Simulation summary

formula & space group & system & functional & remark & result \\
\hline
one Mn atom on free-standing pristine monolayer h-BN, at 6% biaxial tension & - & - & rev-vdW-DF2 on r2SCAN+rVV10 geometries & the same calculation in r2SCAN+rVV10 missed its lab check & binding energy at the most stable site, relative to the free atom (positive = bound) 0.16 eV; transition-state energy for penetration relative to the free atom 2.54 eV \\
one Sn atom on free-standing monolayer 1H-MoS2 with Re in place of one Mo & - & - & r2SCAN+rVV10 & this method missed its lab check; a lower state that displaces an atom of the sheet isn't counted & binding energy at the most stable site, relative to the free atom (positive = bound) 1.24 eV; most favorable site energy measured from bulk tin 2.15 eV; most favorable site energy, adatom on the perfect sheet as reference -0.05 eV \\
NiSi & No. 62 & pair formed by an off-center O_Ni substitutional defect and an interstitial H atom, MnP-structured host, 96-site supercell, separation 4.38 Å, disjoint first-neighbour shells, local environment of H: 3 Ni, 2 Si and of O: 3 Si & r²SCAN & not checked against measurements; may include binding to the vacancy beside O & binding energy of the complex (positive if association is favoured) 0.027 eV \\
Ru & No. 194 & interstitial H paired with Cl sitting off-centre in the Ru vacancy, 96-site cell, pair separation 2.13 Å, no common host neighbours, Cl with 3 and H with 3 Ru neighbours & RPBE on rescaled r2SCAN geometries & not checked against measurements; may include binding to the vacancy beside Cl & binding energy of the complex (positive if association is favoured) 0.205 eV \\
Cu & Fm-3m & Mg-Mg pair (Mg on Cu's site), 108-site supercell & PBEsol on rescaled r2SCAN geometries & the same calculation in r2SCAN missed its lab check on indium's pairs in Cu and Ag & Eb of the most stable configuration found (Eb > 0 for attraction) 0.030 eV \\
Ir & No. 225 & substitutional-interstitial Mn-H pair (Mn on the Ir site), 108-site supercell, pair separation 3.28 Å, 3 common host neighbors, H coordinated by 6 Ir & RPBE on rescaled r2SCAN geometries & not checked against measurements & binding energy of the complex (positive if association is favoured) 0.034 eV \\
one Y atom on a free-standing 1H-MoTe2 sheet with an O impurity on one Te site of the upper surface & - & - & HSE06+rVV10 on r2SCAN+rVV10 geometries & the same calculation in r2SCAN+rVV10 missed its lab check; at its deepest site the atom has taken the place of one Mo, which it pushed off & binding energy at the most stable site, relative to the free atom (positive = bound) 5.49 eV; most favorable site energy, adatom on the perfect sheet as reference -3.48 eV \\
single Br atom on free-standing h-BN (monolayer), four-atom vacancy of one N and its three neighbours, 6 rim–H terminations & - & - & r2SCAN+rVV10 & barely checked against measurements & binding energy at the most stable site (relative to the free atom, positive if bound) 0.71 eV; relative energy at the most stable site, ½ Br2 reference 0.44 eV; lowest-energy-site energy relative to adsorption on the pristine layer -0.19 eV \\